DFT results

r2SCAN+rVV10 gives a-Ge₀.₆₁Ti₀.₃₉O₂ (remark: a learned potential made the glass) an amorphous limit of thermal conductivity (Cahill–Pohl) at 300 K of 0.84 W m⁻¹ K⁻¹, a Cahill–Pohl κ_min(T → ∞) of 0.91 W m⁻¹ K⁻¹, a P-wave velocity V_P of 4.48 km/s and a shear sound velocity of 2.54 km/s.
r2SCAN+rVV10 predicts that a-Si-N-C-H (28 at.% N, 20 at.% C and 16 at.% H, balance Si, density 2.019 g/cm³) (remark: a learned potential made the glass) has an amorphous limit of thermal conductivity (Cahill–Pohl) at 300 K of 1.3 W m⁻¹ K⁻¹, a Cahill–Pohl κ_min(T → ∞) of 1.7 W m⁻¹ K⁻¹, a P-wave velocity V_P of 7.98 km/s and a shear sound velocity of 4.90 km/s.
r2SCAN+rVV10 gives a-In₀.₅₇Ga₀.₄₃Ox (remark: a learned potential made the glass) an amorphous limit of thermal conductivity (Cahill–Pohl) at 300 K of 0.94 W m⁻¹ K⁻¹, a Cahill–Pohl κ_min(T → ∞) of 1.1 W m⁻¹ K⁻¹, a P-wave velocity V_P of 5.15 km/s and a shear sound velocity of 2.63 km/s.
r2SCAN+rVV10 gives a-Ta₀.₇₂Al₀.₂₈O₂.₂₂ (remark: a learned potential made the glass) an amorphous limit of thermal conductivity (Cahill–Pohl) at 300 K of 0.80 W m⁻¹ K⁻¹, a Cahill–Pohl κ_min(T → ∞) of 0.86 W m⁻¹ K⁻¹, a P-wave velocity V_P of 4.23 km/s and a shear sound velocity of 2.34 km/s.
r2SCAN+rVV10 gives a-Al₀.₄Hf₀.₃₈La₀.₂₂O₁.₆₉ (remark: a learned potential made the glass) an amorphous limit of thermal conductivity (Cahill–Pohl) at 300 K of 0.96 W m⁻¹ K⁻¹, a Cahill–Pohl κ_min(T → ∞) of 1.1 W m⁻¹ K⁻¹, a P-wave velocity V_P of 5.18 km/s and a shear sound velocity of 2.71 km/s.
r2SCAN+rVV10 predicts that amorphous Hf94Y6 oxide (remark: a learned potential made the glass) has an amorphous limit of thermal conductivity (Cahill–Pohl) at 300 K of 0.89 W m⁻¹ K⁻¹, a Cahill–Pohl κ_min(T → ∞) of 0.98 W m⁻¹ K⁻¹, a P-wave velocity V_P of 4.66 km/s and a shear sound velocity of 2.41 km/s.
r2SCAN+rVV10 predicts that a-In₀.₆₃Ga₀.₂₇Zn₀.₁O₁.₄₅ (remark: a learned potential made the glass) has an amorphous limit of thermal conductivity (Cahill–Pohl) at 300 K of 0.91 W m⁻¹ K⁻¹, a Cahill–Pohl κ_min(T → ∞) of 1.0 W m⁻¹ K⁻¹, a P-wave velocity V_P of 4.95 km/s and a shear sound velocity of 2.53 km/s.
r2SCAN+rVV10 predicts that a-CH (atomic ratio C:H = 70:30, density 1.951 g/cm³) (remark: a learned potential made the glass) has an amorphous limit of thermal conductivity (Cahill–Pohl) at 300 K of 1.9 W m⁻¹ K⁻¹, a Cahill–Pohl κ_min(T → ∞) of 3.3 W m⁻¹ K⁻¹, a P-wave velocity V_P of 10.6 km/s and a shear sound velocity of 5.93 km/s.
r2SCAN+rVV10 gives a-Zr₀.₅₇Hf₀.₄₃Ox (remark: a learned potential made the glass) an amorphous limit of thermal conductivity (Cahill–Pohl) at 300 K of 0.99 W m⁻¹ K⁻¹, a Cahill–Pohl κ_min(T → ∞) of 1.1 W m⁻¹ K⁻¹, a P-wave velocity V_P of 5.31 km/s and a shear sound velocity of 2.73 km/s.
r2SCAN+rVV10 predicts that a-Ge₀.₁₄As₀.₁₇Te₀.₁₂Se₀.₅₇ (remark: a learned potential made the glass; its conductivities tend to be high) has an amorphous limit of thermal conductivity (Cahill–Pohl) at 300 K of 0.25 W m⁻¹ K⁻¹, a Cahill–Pohl κ_min(T → ∞) of 0.26 W m⁻¹ K⁻¹, a P-wave velocity V_P of 2.17 km/s and a shear sound velocity of 1.15 km/s.
r2SCAN+rVV10 gives amorphous Ta31Ti31Bi17Te21 oxide (remark: a learned potential made the glass) an amorphous limit of thermal conductivity (Cahill–Pohl) at 300 K of 0.74 W m⁻¹ K⁻¹, a Cahill–Pohl κ_min(T → ∞) of 0.79 W m⁻¹ K⁻¹, a P-wave velocity V_P of 3.87 km/s and a shear sound velocity of 2.17 km/s.
r2SCAN+rVV10 gives amorphous Ti51Bi40Nb9 oxide (remark: a learned potential made the glass) an amorphous limit of thermal conductivity (Cahill–Pohl) at 300 K of 0.81 W m⁻¹ K⁻¹, a Cahill–Pohl κ_min(T → ∞) of 0.88 W m⁻¹ K⁻¹, a P-wave velocity V_P of 4.35 km/s and a shear sound velocity of 2.29 km/s.
r2SCAN+rVV10 predicts that a-Ga₀.₂₈Ge₀.₂₈Se₀.₄₄ (remark: a learned potential made the glass; its conductivities tend to be high) has an amorphous limit of thermal conductivity (Cahill–Pohl) at 300 K of 0.45 W m⁻¹ K⁻¹, a Cahill–Pohl κ_min(T → ∞) of 0.46 W m⁻¹ K⁻¹, a P-wave velocity V_P of 3.37 km/s and a shear sound velocity of 1.93 km/s.
r2SCAN+rVV10 predicts that a-Ge₀.₁₂Si₀.₁₅Te₀.₃₈Se₀.₃₅ (remark: a learned potential made the glass; its conductivities tend to be high) has an amorphous limit of thermal conductivity (Cahill–Pohl) at 300 K of 0.23 W m⁻¹ K⁻¹, a Cahill–Pohl κ_min(T → ∞) of 0.23 W m⁻¹ K⁻¹, a P-wave velocity V_P of 2.11 km/s and a shear sound velocity of 1.11 km/s.
r2SCAN+rVV10 gives amorphous Hf80Ta20 oxide (remark: a learned potential made the glass) an amorphous limit of thermal conductivity (Cahill–Pohl) at 300 K of 0.87 W m⁻¹ K⁻¹, a Cahill–Pohl κ_min(T → ∞) of 0.95 W m⁻¹ K⁻¹, a P-wave velocity V_P of 4.47 km/s and a shear sound velocity of 2.38 km/s.
r2SCAN+rVV10 gives a-Ta₀.₄₆Ti₀.₃₁Pb₀.₂₃O₂ (remark: a learned potential made the glass) an amorphous limit of thermal conductivity (Cahill–Pohl) at 300 K of 0.68 W m⁻¹ K⁻¹, a Cahill–Pohl κ_min(T → ∞) of 0.72 W m⁻¹ K⁻¹, a P-wave velocity V_P of 3.72 km/s and a shear sound velocity of 1.97 km/s.
r2SCAN+rVV10 gives a-Ga₀.₁₉Ge₀.₃₈Se₀.₄₃ (remark: a learned potential made the glass; its conductivities tend to be high) an amorphous limit of thermal conductivity (Cahill–Pohl) at 300 K of 0.44 W m⁻¹ K⁻¹, a Cahill–Pohl κ_min(T → ∞) of 0.45 W m⁻¹ K⁻¹, a P-wave velocity V_P of 3.29 km/s and a shear sound velocity of 1.84 km/s.
r2SCAN+rVV10 gives amorphous Hf oxynitride with 43% N (remark: a learned potential made the glass) an amorphous limit of thermal conductivity (Cahill–Pohl) at 300 K of 0.89 W m⁻¹ K⁻¹, a Cahill–Pohl κ_min(T → ∞) of 0.98 W m⁻¹ K⁻¹, a P-wave velocity V_P of 4.70 km/s and a shear sound velocity of 2.47 km/s.
r2SCAN+rVV10 predicts that a-In₀.₅₆Al₀.₂₄Zn₀.₂O₁.₄ (remark: a learned potential made the glass) has an amorphous limit of thermal conductivity (Cahill–Pohl) at 300 K of 0.99 W m⁻¹ K⁻¹, a Cahill–Pohl κ_min(T → ∞) of 1.1 W m⁻¹ K⁻¹, a P-wave velocity V_P of 5.41 km/s and a shear sound velocity of 2.72 km/s.
r2SCAN+rVV10 predicts that amorphous silicon zirconium oxynitride (Zr/(Si+Zr) = 0.25, N/(N+O) = 0.62) (remark: a learned potential made the glass) has an amorphous limit of thermal conductivity (Cahill–Pohl) at 300 K of 1.3 W m⁻¹ K⁻¹, a Cahill–Pohl κ_min(T → ∞) of 1.7 W m⁻¹ K⁻¹, a P-wave velocity V_P of 7.67 km/s and a shear sound velocity of 4.28 km/s.
r2SCAN+rVV10 predicts that amorphous Zn41Sn32Ga27 oxide (remark: a learned potential made the glass) has an amorphous limit of thermal conductivity (Cahill–Pohl) at 300 K of 0.98 W m⁻¹ K⁻¹, a Cahill–Pohl κ_min(T → ∞) of 1.1 W m⁻¹ K⁻¹, a P-wave velocity V_P of 5.11 km/s and a shear sound velocity of 2.71 km/s.
r2SCAN+rVV10 gives a-Si-H (9 at.% H, balance Si, density 2.272 g/cm³) (remark: a learned potential made the glass) an amorphous limit of thermal conductivity (Cahill–Pohl) at 300 K of 1.1 W m⁻¹ K⁻¹, a Cahill–Pohl κ_min(T → ∞) of 1.3 W m⁻¹ K⁻¹, a P-wave velocity V_P of 7.63 km/s and a shear sound velocity of 4.43 km/s.
r2SCAN+rVV10 predicts that a-Ge₀.₂₅As₀.₁₄Te₀.₀₆Se₀.₅₅ (remark: a learned potential made the glass; its conductivities tend to be high) has an amorphous limit of thermal conductivity (Cahill–Pohl) at 300 K of 0.27 W m⁻¹ K⁻¹, a Cahill–Pohl κ_min(T → ∞) of 0.28 W m⁻¹ K⁻¹, a P-wave velocity V_P of 2.30 km/s and a shear sound velocity of 1.25 km/s.
r2SCAN+rVV10 gives a-Si₀.₀₅P₀.₁₅Te₀.₅S₀.₃ (remark: a learned potential made the glass; the alloy has partly unmixed; its conductivities tend to be high) an amorphous limit of thermal conductivity (Cahill–Pohl) at 300 K of 0.26 W m⁻¹ K⁻¹, a Cahill–Pohl κ_min(T → ∞) of 0.27 W m⁻¹ K⁻¹, a P-wave velocity V_P of 2.29 km/s and a shear sound velocity of 1.25 km/s.
r2SCAN+rVV10 gives a-Si-H (11 at.% H, balance Si, density 2.263 g/cm³) (remark: a learned potential made the glass) an amorphous limit of thermal conductivity (Cahill–Pohl) at 300 K of 1.1 W m⁻¹ K⁻¹, a Cahill–Pohl κ_min(T → ∞) of 1.3 W m⁻¹ K⁻¹, a P-wave velocity V_P of 7.55 km/s and a shear sound velocity of 4.30 km/s.
r2SCAN+rVV10 predicts that amorphous Ge31Sb7Te32Se30 (remark: a learned potential made the glass; its conductivities tend to be high) has an amorphous limit of thermal conductivity (Cahill–Pohl) at 300 K of 0.27 W m⁻¹ K⁻¹, a Cahill–Pohl κ_min(T → ∞) of 0.27 W m⁻¹ K⁻¹, a P-wave velocity V_P of 2.34 km/s and a shear sound velocity of 1.27 km/s.
r2SCAN+rVV10 gives a-Sn₀.₀₆Ge₀.₂₈Te₀.₄₅Se₀.₂₁ (remark: a learned potential made the glass; its conductivities tend to be high) an amorphous limit of thermal conductivity (Cahill–Pohl) at 300 K of 0.27 W m⁻¹ K⁻¹, a Cahill–Pohl κ_min(T → ∞) of 0.27 W m⁻¹ K⁻¹, a P-wave velocity V_P of 2.36 km/s and a shear sound velocity of 1.29 km/s.
r2SCAN+rVV10 gives a-Sn₀.₈Si₀.₁₂W₀.₀₈O₂.₀₈ (remark: a learned potential made the glass) an amorphous limit of thermal conductivity (Cahill–Pohl) at 300 K of 0.96 W m⁻¹ K⁻¹, a Cahill–Pohl κ_min(T → ∞) of 1.1 W m⁻¹ K⁻¹, a P-wave velocity V_P of 5.18 km/s and a shear sound velocity of 2.72 km/s.
r2SCAN+rVV10 predicts that a-Si₀.₂₅As₀.₃₂Te₀.₄₃ (remark: a learned potential made the glass; its conductivities tend to be high) has an amorphous limit of thermal conductivity (Cahill–Pohl) at 300 K of 0.29 W m⁻¹ K⁻¹, a Cahill–Pohl κ_min(T → ∞) of 0.30 W m⁻¹ K⁻¹, a P-wave velocity V_P of 2.51 km/s and a shear sound velocity of 1.39 km/s.